Computed values

N12 run on Co3Fe2MnPt4 (#10) (remark: doubtful: it includes the strain energy of another functional's geometry) finished: energy of mixing ΔE_mix (reference states: MnPt4Co5 and MnPt4Fe5, both in space group P4/m) = 2.713 meV per atom